Calculated properties

When Fe6Al2H [Fm-3m] is calculated with r2SCAN, the D_calc is 6.54 g/cm³, the formation energy with respect to competing phases is 5 meV atom⁻¹, the E_coh is 4.33 eV per atom and the N(EF) is 0.38 per eV per atom.
We ran r2SCAN+rVV10 on 1L MoS2 contacted by Rh(100) and found that its unrelaxed work of separation W_sep is 1.90 J/m2, its height of the monolayer above the substrate surface is 2.17 Å, its contact work function is 5.20 eV and its ΔE_vac on adding the sheet is -0.172 eV.
We ran r2SCAN+rVV10 on the rock-salt LiF(100)/cubic ZnGa2O4(110) interface and found that its work of separation (WoS) is 0.555 J/m2, its shortest interatomic distance across the interface is 1.87 Å and its interface dipole potential is -1.51 eV.
When the PbSnO3–AgTaO3 heterointerface, (001) orientation, at the in-plane lattice constant of KNb0.5Sb0.5O3 is calculated with a dielectric-dependent hybrid with spin–orbit coupling, the valence band offset Ev(first layer) − Ev(second layer) is -0.0933 eV, the calculated bandgap of the first layer is 3.18 eV and the calculated bandgap of the second layer is 3.24 eV.
We ran r2SCAN+rVV10 with HSE06 band edges on InSe(0001) [P63/mmc] on top of orthorhombic SrGd2O4(001) (remark: 4f levels left out) and found that its valence band offset Ev(film) − Ev(substrate) is 0.730 eV and its conduction band offset Ec(film) − Ec(substrate) is -3.24 eV.
When the cubic BaO(100)/orthorhombic SiS2(010) interface is calculated with r2SCAN+rVV10, the work of separation (WoS) is 0.223 J/m2, the shortest interatomic distance across the interface is 3.57 Å and the interface dipole potential is -0.116 eV.
We ran r2SCAN+rVV10 on the antifluorite K2S(111)/cubic BaS(100) interface and found that its work of separation (WoS) is 0.383 J/m2, its shortest interatomic distance across the interface is 3.05 Å and its interface dipole potential is -1.11 eV.
When the rhombohedral CdCl2(0001)/rhombohedral IrF3(0001) interface is calculated with r2SCAN+rVV10, the shortest interatomic distance across the interface is 2.13 Å and the interface dipole potential is -1.21 eV.
When the orthorhombic TiSi(001)/cubic ZnS(110) interface is calculated with r2SCAN+rVV10, the shortest interatomic distance across the interface is 2.21 Å and the interface dipole potential is -0.718 eV.
We ran HSE06 with spin–orbit coupling on the Ga0.75In0.25Sb–Al0.6875In0.3125As heterointerface, (001) orientation, at the in-plane lattice constant of GaAs0.25Sb0.75 and found that its conduction band offset Ec(second layer) − Ec(first layer) is 0.00838 eV, its valence band offset Ev(first layer) − Ev(second layer) is 0.996 eV, its calculated bandgap of the first layer is 0.460 eV and its calculated bandgap of the second layer is 1.46 eV.
When the β-In0.25Al0.75GaO3–β-Ga0.5Al1.5O3 heterointerface, (001) orientation, at the in-plane lattice constant of β-AlGaO3 is calculated with a dielectric-dependent hybrid with spin–orbit coupling (remark: this method failed a lab check: barrier for holes), the valence band offset Ev(first layer) − Ev(second layer) is 0.326 eV.
When the cubic SrF2(110)/monoclinic ScAl3N4(010) [wurtzite (11-20)] interface is calculated with r2SCAN+rVV10, the work of separation (WoS) is 1.04 J/m2, the shortest interatomic distance across the interface is 1.79 Å and the interface dipole potential is -1.44 eV.